RPBE//rev-vdW-DF2 run on CHOH adsorbed on a (211) iridium surface already carrying 1.6 acetylacetonate groups per square nanometer, 1.82 nm² cell, acac: acetylacetonate (remark: the same calculation in rev-vdW-DF2 missed its lab check on clean surfaces; the layer has a lower arrangement that the search missed; the search may have missed a lower arrangement of the layer; the clean surface's cell may differ in width) finished: ΔE_ads relative to the clean surface (positive = weaker adsorption) = 0.03 eV
RPBE//rev-vdW-DF2 run on SiH₃SiH₂ adsorbate on a C54-type TiSi₂(111) slab with Si termination and 1.7 preadsorbed C₆H₆ per nm², in-plane cell area 1.82 nm² (remark: the same calculation in rev-vdW-DF2 missed its lab check on clean surfaces; the clean surface's cell may differ in width) finished: ΔE_ads relative to the clean surface (positive = weaker adsorption) = 0.18 eV
r2SCAN+rVV10//rev-vdW-DF2 run on chd adsorbed on Mo(110) precovered with 1.1 PhMe per nm², 1.75 nm² cell, chd: 1,3-cyclohexadiene (remark: the same calculation in rev-vdW-DF2 missed its lab check on clean surfaces; the clean surface's cell may differ in width) finished: ΔE_ads relative to the clean surface (positive = weaker adsorption) = 0.17 eV
RPBE//rev-vdW-DF2 run on CH₃CH₂O adsorbed on Ru(0001) precovered with 1.3 dmpd per nm², 1.59 nm² cell, dmpd: 2,4-dimethylpentadienyl (remark: the same calculation in rev-vdW-DF2 missed its lab check on clean surfaces; the clean surface's cell may differ in width) finished: ΔE_ads relative to the clean surface (positive = weaker adsorption) = 0.28 eV
RPBE//rev-vdW-DF2 run on Co(CH₂CHCH₂)(CO)₃ adsorbed on (100)-oriented, Co/Si-terminated CoSi after prior adsorption of 5.1 I atoms per nm², in-plane cell area 1.56 nm² (remark: the same calculation in rev-vdW-DF2 missed its lab check on clean surfaces; an adsorbed state may be short-lived; it binds differently on the clean surface) finished: ΔE_ads relative to the clean surface (positive = weaker adsorption) = 0.35 eV
rev-vdW-DF2 run on SiH3N(CH3)2 adsorbed on Si-terminated Mo3Si(110) precovered with 7.4 Br per nm², 1.35 nm² cell (remark: this method missed its lab check on clean surfaces; it binds differently on the clean surface) finished: ΔE_ads relative to the clean surface (positive = weaker adsorption) = 1.84 eV
rev-vdW-DF2 run on CHOH adsorbed on a (111) rhodium surface already carrying 1.3 acetylacetonate groups per square nanometer, 1.57 nm² cell, acac: acetylacetonate (remark: this method missed its lab check on clean surfaces; the clean surface's cell may differ in width) finished: ΔE_ads relative to the clean surface (positive = weaker adsorption) = -0.28 eV
r2SCAN+rVV10//rev-vdW-DF2 run on AlH3(N(CH3)3) adsorbed on Al-terminated θ-CuAl2(001) precovered with 1.1 hfac per nm², 1.83 nm² cell, hfac: hexafluoroacetylacetonate (remark: the same calculation in rev-vdW-DF2 missed its lab check on clean surfaces; the clean surface's cell may differ in width) finished: ΔE_ads relative to the clean surface (positive = weaker adsorption) = -0.19 eV
RPBE//rev-vdW-DF2 run on WBr₅ adsorbed on the I-precovered (5.6 nm⁻²), Si-terminated (112) surface of tetragonal WSi₂, in-plane cell area 1.24 nm² (remark: the same calculation in rev-vdW-DF2 missed its lab check on clean surfaces; the surface itself rearranges; the layer has a lower arrangement that the search missed; may include a further rebuilding of the surface; it binds differently on the clean surface) finished: ΔE_ads relative to the clean surface (positive = weaker adsorption) = 2.07 eV
RPBE//rev-vdW-DF2 run on SiH₃N(CH₃)₂ on CH₃O-covered, Si-terminated TaSi₂(101̄2) (CH₃O coverage 7.9 nm⁻²), in-plane cell area 1.53 nm² (remark: the same calculation in rev-vdW-DF2 missed its lab check on clean surfaces; the surface itself rearranges; the layer rearranges into a lower form than its reference; an adsorbed state may be short-lived; it may split as it lands; the layer has a lower arrangement that the search missed; the search may have missed a lower arrangement of the layer; may include a further rebuilding of the surface; it binds differently on the clean surface) finished: ΔE_ads relative to the clean surface (positive = weaker adsorption) = 0.68 eV
RPBE//rev-vdW-DF2 run on AlCl₃ adsorbed on the Al-terminated Al₃Ta(110) surface pre-covered by 5.7 I nm⁻², in-plane cell area 1.4 nm² (remark: the same calculation in rev-vdW-DF2 missed its lab check on clean surfaces; it binds differently on the clean surface) finished: ΔE_ads relative to the clean surface (positive = weaker adsorption) = 1.30 eV
optB88-vdW//rev-vdW-DF2 run on SiH4 adsorbed on Si-terminated CoSi2(111) precovered with 5.4 Co per nm², 1.12 nm² cell (remark: the same calculation in rev-vdW-DF2 missed its lab check on clean surfaces; an adsorbed state may be short-lived; it may split as it lands; it binds differently on the clean surface) finished: ΔE_ads relative to the clean surface (positive = weaker adsorption) = -1.41 eV
RPBE//rev-vdW-DF2 run on HCl adsorbed on Si-terminated NiSi2(111) precovered with 15.6 Ni per nm², 1.15 nm² cell (remark: the same calculation in rev-vdW-DF2 missed its lab check on clean surfaces; it binds differently on the clean surface) finished: ΔE_ads relative to the clean surface (positive = weaker adsorption) = -0.01 eV
r2SCAN+rVV10//rev-vdW-DF2 run on TiI4 adsorbed on Al-terminated Al3Ti(110) precovered with 7.1 CH3 per nm², 1.4 nm² cell (remark: the same calculation in rev-vdW-DF2 missed its lab check on clean surfaces; may include the slab's own magnetism; the layer has a lower arrangement that the search missed; the search may have missed a lower arrangement of the layer; the layer is metastable; it binds differently on the clean surface) finished: ΔE_ads relative to the clean surface (positive = weaker adsorption) = 2.20 eV
optB88-vdW//rev-vdW-DF2 run on Al(CH₃)₂Cl(ads) on (Al,Co)-terminated CoAl(110) with CH₃(ads) already present at 6.6 nm⁻², in-plane cell area 0.91 nm² (remark: the same calculation in rev-vdW-DF2 missed its lab check on clean surfaces; the layer rearranges into a higher form than its reference, and a lower one may exist; an adsorbed state may be short-lived; it may split as it lands) finished: ΔE_ads relative to the clean surface (positive = weaker adsorption) = 1.02 eV
RPBE//rev-vdW-DF2 run on AlH(CH₃) on Al-terminated RuAl(100) pre-covered with 3.1 Cp nm⁻², in-plane cell area 1.61 nm² (remark: the same calculation in rev-vdW-DF2 missed its lab check on clean surfaces; the clean surface's cell may differ in width) finished: ΔE_ads relative to the clean surface (positive = weaker adsorption) = 0.39 eV